DFT results

Crystal; Case; Functional; r(C–Zr) for the newly formed bond, product [angstrom]
β-ZrF4(100); ligand transfer F* + Si(CH3)4 → CH3* + SiF(CH3)3, which hands CH3 to a top Zr atom (originally bonded to 6 F), 1.54 nm² cell; r2SCAN+rVV10; 2.17